Computed values

Calculations on rutile-phase TiO2 containing 1 Zn in place of Ti and 2 F in place of O per 16 formula units (lowest arrangement found, stress-free, space group Cm, the ideal rutile cell's axes a ≤ b) with DFT (PBEsol) (remark: the same calculation in r2SCAN+rVV10 missed its lab check; functionals disagree on whether it's polar; the cell is polar, so this may be a frozen ferroelectric's response; undoped rutile TiO2 comes out much too soft) yield a soft-mode frequency along a of 42 cm-1, a soft-mode frequency along b of 42 cm-1, a soft-mode frequency along c of 42 cm-1, a soft-mode share of the ionic permittivity along a of 0.48, a soft-mode share of the ionic permittivity along b of 0.48 and a soft-mode share of the ionic permittivity along c of 0.16.
With DFT-LDA, we obtain for rock-salt MgO with 1 Hf on Mg sites and 1 Mg vacancy in a 16-formula-unit supercell (lowest arrangement found, stress-free, space group I4/mmm, pseudocubic axes a ≤ b ≤ c) (remark: the same calculation in r2SCAN+rVV10 missed its lab check) a soft-mode frequency along a of 265 cm-1, a soft-mode frequency along b of 265 cm-1, a soft-mode frequency along c of 288 cm-1, a soft-mode share of the ionic permittivity along a of 0.15, a soft-mode share of the ionic permittivity along b of 0.15 and a soft-mode share of the ionic permittivity along c of 0.41.
With DFT-LDA, we obtain for rutile-phase TiO2 containing 1 B in place of Ti and 1 F in place of O per 16 formula units (lowest arrangement found, stress-free, space group P1, the ideal rutile cell's axes a ≤ b) (remark: the same calculation in r2SCAN+rVV10 missed its lab check; the rutile cell can't hold a distortion that may lower it; the cell is polar, so this may be a frozen ferroelectric's response; undoped rutile TiO2 comes out much too soft) a soft-mode frequency along a of 82 cm-1, a soft-mode frequency along b of 156 cm-1, a soft-mode frequency along c of 92 cm-1, a soft-mode share of the ionic permittivity along a of 0.16, a soft-mode share of the ionic permittivity along b of 0.16 and a soft-mode share of the ionic permittivity along c of 0.20.
Calculations on SrZrO3 (perovskite, 8 f.u.) with N-for-O substitution (×2) and O vacancy (×1) (lowest arrangement found, stress-free, space group P1, pseudocubic axes a ≤ b ≤ c) with DFT (PBEsol) (remark: the same calculation in r2SCAN+rVV10 missed its lab check; the cell is polar, so this may be a frozen ferroelectric's response) yield a soft-mode frequency along a of 220 cm-1, a soft-mode frequency along b of 97 cm-1, a soft-mode frequency along c of 38 cm-1, a soft-mode share of the ionic permittivity along a of 0.16, a soft-mode share of the ionic permittivity along b of 0.13 and a soft-mode share of the ionic permittivity along c of 0.17.
With r²SCAN+rVV10, we obtain for rock-salt MgO with 1 Ga for Mg and 1 Li for Mg in 16 formula units (lowest arrangement found, stress-free, space group I4/mmm, pseudocubic axes a ≤ b ≤ c) (remark: this method missed its lab check) a soft-mode frequency along a of 377 cm-1, a soft-mode frequency along b of 377 cm-1, a soft-mode frequency along c of 374 cm-1, a soft-mode share of the ionic permittivity along a of 0.18, a soft-mode share of the ionic permittivity along b of 0.18 and a soft-mode share of the ionic permittivity along c of 0.20.
With DFT-LDA, we obtain for anatase-type TiO2 with Ti-site co-doping by 2 In and 1 W per 16 formula units (lowest arrangement found, stress-free, space group C2, the ideal anatase cell's axes a ≤ b) (remark: the same calculation in r2SCAN+rVV10 missed its lab check; the cell is polar, so this may be a frozen ferroelectric's response) a soft-mode frequency along a of 45 cm-1, a soft-mode frequency along b of 45 cm-1, a soft-mode frequency along c of 334 cm-1, a soft-mode share of the ionic permittivity along a of 0.16, a soft-mode share of the ionic permittivity along b of 0.16 and a soft-mode share of the ionic permittivity along c of 0.24.
With DFT-LDA, we obtain for Ruddlesden-Popper Sr5Ti4O13 supercell of 2 formula units with 2 Al for Ti and 1 O vacancy (lowest arrangement found, stress-free, space group C2, the ideal Ruddlesden-Popper cell's axes a ≤ b) (remark: the same calculation in r2SCAN+rVV10 missed its lab check) a soft-mode frequency along a of 104 cm-1, a soft-mode frequency along b of 102 cm-1, a soft-mode frequency along c of 180 cm-1, a soft-mode share of the ionic permittivity along a of 0.16, a soft-mode share of the ionic permittivity along b of 0.20 and a soft-mode share of the ionic permittivity along c of 0.28.
With r²SCAN+rVV10, we obtain for perovskite BaTiO3 with 1 Ca for Ba and 1 Zr for Ti in 8 formula units (one quasi-random cell, stress-free, space group R3m, pseudocubic axes a ≤ b ≤ c) (remark: this method missed its lab check; the cell is polar, so this may be a frozen ferroelectric's response) a soft-mode frequency along a of 74 cm-1, a soft-mode frequency along b of 74 cm-1, a soft-mode frequency along c of 74 cm-1, a soft-mode share of the ionic permittivity along a of 0.23, a soft-mode share of the ionic permittivity along b of 0.23 and a soft-mode share of the ionic permittivity along c of 0.23.